DFT results

Formula & Symmetry & System & Functional & Density of electronic states g(E) within roughly 0.2 eV on either side of the Fermi level [states/eV per atom] \\
\hline
cubic YScAgCu(110) surface & F-43m & thickness t = 7.2 Å & DFT-LDA & 0.999 \\
hexagonal InSn3(11-20) surface & P-6m2 & thickness t = 4.9 Å & GGA-PBEsol & 0.513 \\